According to LAK, hexagonal BaZnSn (space group P63/mmc) (r2SCAN lattice parameters and atomic positions) has a ⟨v_F⟩ of 4.84 ×10⁵ m/s. At the PBEsol level, hexagonal Nb5Si3B (space group P63/mcm) (r2SCAN lattice parameters and atomic positions) shows a ⟨v_F⟩ of 3.86 ×10⁵ m/s. At the PBEsol level, CsCl-type LiHg (space group Pm-3m) (r2SCAN structure) shows a ⟨v_F⟩ of 12.5 ×10⁵ m/s. At the r2SCAN + SOC level, tetragonal LiRuSn4 (space group I4/mcm) (r2SCAN lattice parameters and atomic positions) shows a ⟨v_F⟩ of 5.43 ×10⁵ m/s. According to PBEsol, LaCuSi (space group P63/mmc) (r2SCAN structure) has a ⟨v_F⟩ of 4.05 ×10⁵ m/s. According to HSE06, tetragonal HfCuSiAs (space group P4/nmm) (r2SCAN lattice parameters and atomic positions) has a ⟨v_F⟩ of 8.76 ×10⁵ m/s. According to PBEsol, orthorhombic Mo2BC (space group Cmcm) (r2SCAN-optimized geometry with lattice parameters c < a < b) (remark: the lattice has imaginary phonons at 295 K in one or more functionals) has a ⟨v_F⟩ of 5.22 ×10⁵ m/s. According to r²SCAN, PtSn4 (space group Ccce) (r2SCAN structure, axes c < a < b) has a ⟨v_F⟩ of 7.30 ×10⁵ m/s. According to LAK, hexagonal Zr6CuBi2 (space group P-62m) (r2SCAN lattice parameters and atomic positions) has a ⟨v_F⟩ of 3.20 ×10⁵ m/s. At the PBEsol level, Ti4P3 (space group I-43d) (r2SCAN structure) shows a ⟨v_F⟩ of 2.93 ×10⁵ m/s. According to LAK, Li3Zn2Sn4 (space group P63/mmc) (r2SCAN structure) has a ⟨v_F⟩ of 7.00 ×10⁵ m/s. At the PBEsol level, tetragonal Ni8Bi8SI (space group P4) (r2SCAN lattice parameters and atomic positions) shows a ⟨v_F⟩ of 3.23 ×10⁵ m/s. At the PBEsol level, orthorhombic LuZn2 (space group Imma) (r2SCAN-relaxed structure, a < b < c) shows a ⟨v_F⟩ of 5.97 ×10⁵ m/s. According to r²SCAN, tetragonal NaSn5 (space group P-421m) (r2SCAN lattice parameters and atomic positions) has a ⟨v_F⟩ of 11.9 ×10⁵ m/s. According to HSE06, tetragonal PtPb3Bi (space group P42/mnm) (r2SCAN lattice parameters and atomic positions) (remark: without dispersion, so weakly bound layers or chains may lie too far apart) has a ⟨v_F⟩ of 7.44 ×10⁵ m/s. According to LAK, cubic LiPtIn2 (space group Fm-3m) (r2SCAN lattice parameters and atomic positions) has a ⟨v_F⟩ of 13.2 ×10⁵ m/s. At the LAK level, hexagonal Lu5Tl3 (space group P63/mcm) (r2SCAN lattice parameters and atomic positions) shows a ⟨v_F⟩ of 2.31 ×10⁵ m/s. At the r²SCAN level, tetragonal W2B (space group I4/mcm) (r2SCAN lattice parameters and atomic positions) (remark: the lattice has imaginary phonons at 295 K in one or more functionals) shows a ⟨v_F⟩ of 6.40 ×10⁵ m/s. According to r2SCAN + SOC, orthorhombic CuSe2 (space group Pnnm) (r2SCAN-optimized geometry with lattice parameters c < a < b) has a ⟨v_F⟩ of 6.00 ×10⁵ m/s. According to HSE06, rhombohedral InMo6S8 (space group R-3) (r2SCAN lattice parameters and atomic positions) has a ⟨v_F⟩ of 2.29 ×10⁵ m/s. According to LAK, Mg3Ni2Ga (space group Fd-3m) (r2SCAN structure) has a ⟨v_F⟩ of 5.56 ×10⁵ m/s. According to PBEsol, hexagonal Zr2NiP2 (space group P63/mmc) (r2SCAN lattice parameters and atomic positions) has a ⟨v_F⟩ of 4.97 ×10⁵ m/s. At the r²SCAN level, orthorhombic MgAlSi (space group Pnma) (r²SCAN meta-GGA geometry, axes labelled c, a, b from longest to shortest) shows a ⟨v_F⟩ of 9.81 ×10⁵ m/s. According to HSE06, MgHg2 (space group I4/mmm) (r2SCAN structure) has a ⟨v_F⟩ of 14.1 ×10⁵ m/s.